| compound | space group | case | method | remark | result |
|---|---|---|---|---|---|
| Bi2AuNi | #164 | - | r²SCAN+rVV10 | - | total magnetic moment per atom 0.00 μB/atom |
| LiTaO2 | P63/mmc | interstitial Mg | r²SCAN | with one Li atom pushed out of its site, may include the filling of a band | single-atom magnesium binding energy in the host -5.03 eV; insertion voltage V_ins (one Mg atom added) -2.52 V |
| BiCo5Y12 | #71 | - | r²SCAN | the magnetic order is undecided | total magnetic moment per atom 0.00 μB/atom |
| chalcopyrite copper aluminum telluride | - | - | GGA-PBEsol | - | B0 58 GPa |
| Sc3AlN2 | P63/mmc | (10-10) surface | the study of a molecule's splitting in DFT (r²SCAN, on a path from the gas that only a learned potential relaxed) | on (10−10) | ΔE‡_diss from H2(g) (r²SCAN) 0 eV |
| In3AgSb2Te2 | #115 | F_{i} | a hydrogen-like model (on r²SCAN+rVV10's band mass) | a hydrogen-like estimate | acceptor level position above Ev 0.04 eV; depth of the defect's deepest level from the nearer band edge 0.04 eV |
| Pd2B | Pnnm | (120) surface | GGA-PBEsol | - | work function 5.12 eV |
| Ni12FeSi3 | #123 | - | r²SCAN | - | enthalpy of formation -0.35 eV atom⁻¹ |
| Ni5Se8 | #216 | - | r²SCAN+rVV10 | - | B0 76 GPa |
| Nb2Te | #129 | - | r²SCAN | the magnetic order is undecided | total magnetic moment per atom 0.02 μB/atom |
| Pt3Sn2 | Pnma | - | r²SCAN | - | volume 18.8 A^3/atom |
| Mg8Cu15GeO32 | #12 | - | r²SCAN+U | the magnetic order is undecided | largest atomic magnetic moment 0.27 μ_B; magnetization 0.02 T; magnitude of the spin polarisation of the Fermi-level density of states 87 %; energy gain of the FM state over the most stable alternative spin configuration -0.4 meV per magnetic atom |
| MnLi2SiS4(101) surface | #82 | - | r²SCAN | may be polar | E_surf 0.60 J m-2 |
| Ta2V2C3 | C2/m | - | r²SCAN | - | total magnetic moment per atom 0.00 μB/atom |
| CuAsSe | Pnma | neutral Se vacancy, Se-rich | r²SCAN | - | formation energy E_f 2.02 eV |
| Ti2Ta4Nb5 | P-1 | (011) surface | r²SCAN | - | E_surf 2.34 J m-2 |